ScAlF6 (space group Fm-3m) by r²SCAN shifted to the HSE06 gap => refractive index in the long-wavelength limit 1.39, optical dielectric constant 1.92, index of refraction at 589 nm 1.39, V-number 95, direct-transition absorption onset at α = 1 × 10⁴ cm⁻¹ 9.24 eV, computed E_onset − Eg 0.02 eV